Formula; Symmetry; Theory; Result
Tl2TiCl6; Fm-3m; r²SCAN+rVV10 shifted to the HSE06 gap; "direct optical absorption onset E_onset at 10 μm⁻¹ 3.60 eV; direct-transition absorption coefficient α(589 nm) 0.00 per μm; ideal solar cell efficiency for a 0.5 μm thick absorber with direct absorption only 1.7 %"
MgSe; Pm-3n; r²SCAN+rVV10 shifted to the HSE06 gap; "direct optical absorption onset E_onset at 10 μm⁻¹ 4.96 eV; direct-transition absorption coefficient α(589 nm) 0.00 per μm; ideal solar cell efficiency for a 0.5 μm thick absorber with direct absorption only 1.5 %"
Cs2KCeBr6; Fm-3m; r²SCAN+U shifted to the HSE06 gap; "direct optical absorption onset E_onset at 10 μm⁻¹ 7.27 eV; direct-transition absorption coefficient α(589 nm) 0.00 per μm; ideal solar cell efficiency for a 0.5 μm thick absorber with direct absorption only 0.0 %"
TiGeF6; Fm-3m; r²SCAN+U shifted to the HSE06 gap; "direct optical absorption onset E_onset at 10 μm⁻¹ 5.65 eV; direct-transition absorption coefficient α(589 nm) 0.00 per μm; ideal solar cell efficiency for a 0.5 μm thick absorber with direct absorption only 0.0 %"
Eu₂O₆SbSc; Fm3̄m; r²SCAN shifted to the HSE06 gap; "direct optical absorption onset E_onset at 10 μm⁻¹ 3.61 eV; direct-transition absorption coefficient α(589 nm) 0.00 per μm; ideal solar cell efficiency for a 0.5 μm thick absorber with direct absorption only 2.5 %"
AgF₆Pt; C2/m; r²SCAN shifted to the HSE06 gap; "direct optical absorption onset E_onset at 10 μm⁻¹ 1.58 eV; ideal solar cell efficiency for a 0.5 μm thick absorber with direct absorption only 31.2 %"
F₆Ni₃O₆Sb₄; I4̄3m; r²SCAN+U shifted to the HSE06 gap; "direct optical absorption onset E_onset at 10 μm⁻¹ 5.09 eV; direct-transition absorption coefficient α(589 nm) 0.00 per μm; ideal solar cell efficiency for a 0.5 μm thick absorber with direct absorption only 0.0 %"
MgZn3S4; P-43m; r²SCAN shifted to the HSE06 gap; "direct optical absorption onset E_onset at 10 μm⁻¹ 4.65 eV; direct-transition absorption coefficient α(589 nm) 0.00 per μm; ideal solar cell efficiency for a 0.5 μm thick absorber with direct absorption only 0.9 %"
Cu₃O₁₂SrZr₄; Im3̄; r²SCAN shifted to the HSE06 gap; "direct optical absorption onset E_onset at 10 μm⁻¹ 3.98 eV; direct-transition absorption coefficient α(589 nm) 0.00 per μm; ideal solar cell efficiency for a 0.5 μm thick absorber with direct absorption only 0.1 %"
CeF₆Fr₂K; Fm3̄m; r²SCAN+U shifted to the HSE06 gap; "direct optical absorption onset E_onset at 10 μm⁻¹ 5.37 eV; direct-transition absorption coefficient α(589 nm) 0.00 per μm; ideal solar cell efficiency for a 0.5 μm thick absorber with direct absorption only 0.0 %"
CaHfO₆SrTi; F4̄3m; r²SCAN shifted to the HSE06 gap; "direct optical absorption onset E_onset at 10 μm⁻¹ 4.80 eV; direct-transition absorption coefficient α(589 nm) 0.00 per μm; ideal solar cell efficiency for a 0.5 μm thick absorber with direct absorption only 0.0 %"
CdF₈K₆; Fm3̄m; r²SCAN shifted to the HSE06 gap; "direct optical absorption onset E_onset at 10 μm⁻¹ 8.05 eV; direct-transition absorption coefficient α(589 nm) 0.00 per μm; ideal solar cell efficiency for a 0.5 μm thick absorber with direct absorption only 0.0 %"
MnO₆Ra₂Th; Fm3̄m; r²SCAN+U shifted to the HSE06 gap; "direct optical absorption onset E_onset at 10 μm⁻¹ 3.84 eV; direct-transition absorption coefficient α(589 nm) 0.00 per μm; ideal solar cell efficiency for a 0.5 μm thick absorber with direct absorption only 0.2 %"
barium yttrium niobate; Fm3̄m; r²SCAN shifted to the HSE06 gap; "direct optical absorption onset E_onset at 10 μm⁻¹ 4.96 eV; direct-transition absorption coefficient α(589 nm) 0.00 per μm; ideal solar cell efficiency for a 0.5 μm thick absorber with direct absorption only 0.0 %"
K2MgHgF6; Fm-3m; r²SCAN shifted to the HSE06 gap; "direct optical absorption onset E_onset at 10 μm⁻¹ 6.66 eV; direct-transition absorption coefficient α(589 nm) 0.00 per μm; ideal solar cell efficiency for a 0.5 μm thick absorber with direct absorption only 0.0 %"
K2LiAlCl6; Fm-3m; r²SCAN shifted to the HSE06 gap; "direct optical absorption onset E_onset at 10 μm⁻¹ 6.90 eV; direct-transition absorption coefficient α(589 nm) 0.00 per μm; ideal solar cell efficiency for a 0.5 μm thick absorber with direct absorption only 0.0 %"
CsCl-type rubidium iodide; -; r²SCAN shifted to the HSE06 gap+SOC; "direct optical absorption onset E_onset at 10 μm⁻¹ 5.34 eV; direct-transition absorption coefficient α(589 nm) 0.00 per μm; ideal solar cell efficiency for a 0.5 μm thick absorber with direct absorption only 0.0 %"
Ba₄NaO₁₂U₃; Im3̄m; r²SCAN+U shifted to the HSE06 gap; "direct optical absorption onset E_onset at 10 μm⁻¹ 5.82 eV; direct-transition absorption coefficient α(589 nm) 0.00 per μm; ideal solar cell efficiency for a 0.5 μm thick absorber with direct absorption only 0.0 %"
Cs₃H₆Ir; Fm3̄m; r²SCAN shifted to the HSE06 gap; "direct optical absorption onset E_onset at 10 μm⁻¹ 4.99 eV; direct-transition absorption coefficient α(589 nm) 0.00 per μm; ideal solar cell efficiency for a 0.5 μm thick absorber with direct absorption only 0.0 %"
CoHgO₈Pu₂; Cmmm; r²SCAN+U shifted to the HSE06 gap; "direct optical absorption onset E_onset at 10 μm⁻¹ 1.99 eV; ideal solar cell efficiency for a 0.5 μm thick absorber with direct absorption only 21.9 %"
Hg2Ni2SF6; Fd-3m; r²SCAN+U shifted to the HSE06 gap; "direct optical absorption onset E_onset at 10 μm⁻¹ 5.25 eV; direct-transition absorption coefficient α(589 nm) 0.00 per μm; ideal solar cell efficiency for a 0.5 μm thick absorber with direct absorption only 0.1 %"
Ba2SrUO6; Fm-3m; r²SCAN shifted to the HSE06 gap+SOC; "direct optical absorption onset E_onset at 10 μm⁻¹ 5.69 eV; direct-transition absorption coefficient α(589 nm) 0.00 per μm; ideal solar cell efficiency for a 0.5 μm thick absorber with direct absorption only 0.0 %"
Cs₂GaI₆Y; Fm3̄m; r²SCAN+rVV10 shifted to the HSE06 gap; "direct optical absorption onset E_onset at 10 μm⁻¹ 3.96 eV; direct-transition absorption coefficient α(589 nm) 0.00 per μm; ideal solar cell efficiency for a 0.5 μm thick absorber with direct absorption only 2.1 %"
disodium molybdate; Fd3̄m; r²SCAN shifted to the HSE06 gap; "direct optical absorption onset E_onset at 10 μm⁻¹ 6.00 eV; direct-transition absorption coefficient α(589 nm) 0.00 per μm; ideal solar cell efficiency for a 0.5 μm thick absorber with direct absorption only 0.0 %"
ordered ZrBr₁.₅Cl₁.₅; Pm; r²SCAN+rVV10 shifted to the HSE06 gap; "direct optical absorption onset E_onset at 10 μm⁻¹ 1.30 eV; ideal solar cell efficiency for a 0.5 μm thick absorber with direct absorption only 24.0 %"
CaMn₂O₄; Cmcm; r²SCAN+U shifted to the HSE06 gap; "direct optical absorption onset E_onset at 10 μm⁻¹ 1.77 eV; ideal solar cell efficiency for a 0.5 μm thick absorber with direct absorption only 29.6 %"
CoCs₂H₆Rb; Fm3̄m; r²SCAN shifted to the HSE06 gap; "direct optical absorption onset E_onset at 10 μm⁻¹ 5.96 eV; direct-transition absorption coefficient α(589 nm) 0.00 per μm; ideal solar cell efficiency for a 0.5 μm thick absorber with direct absorption only 0.0 %"
F₁₂K₄SnZn₃; Im3̄m; r²SCAN shifted to the HSE06 gap; "direct optical absorption onset E_onset at 10 μm⁻¹ 4.96 eV; direct-transition absorption coefficient α(589 nm) 0.00 per μm; ideal solar cell efficiency for a 0.5 μm thick absorber with direct absorption only 0.0 %"
Cs3RhH6; Fm-3m; r²SCAN shifted to the HSE06 gap; "direct optical absorption onset E_onset at 10 μm⁻¹ 5.25 eV; direct-transition absorption coefficient α(589 nm) 0.00 per μm; ideal solar cell efficiency for a 0.5 μm thick absorber with direct absorption only 0.0 %"
O₆Sc₃Y; Ia3̄; r²SCAN shifted to the HSE06 gap; "direct optical absorption onset E_onset at 10 μm⁻¹ 6.46 eV; direct-transition absorption coefficient α(589 nm) 0.00 per μm; ideal solar cell efficiency for a 0.5 μm thick absorber with direct absorption only 0.0 %"
ordered Rb₀.₂₅K₀.₇₅Cl; Pm3̄m; r²SCAN+rVV10 shifted to the HSE06 gap; "direct optical absorption onset E_onset at 10 μm⁻¹ 7.23 eV; direct-transition absorption coefficient α(589 nm) 0.00 per μm; ideal solar cell efficiency for a 0.5 μm thick absorber with direct absorption only 0.0 %"
CaI₈Na₆; Fm3̄m; r²SCAN+rVV10 shifted to the HSE06 gap; "direct optical absorption onset E_onset at 10 μm⁻¹ 5.45 eV; direct-transition absorption coefficient α(589 nm) 0.00 per μm; ideal solar cell efficiency for a 0.5 μm thick absorber with direct absorption only 0.0 %"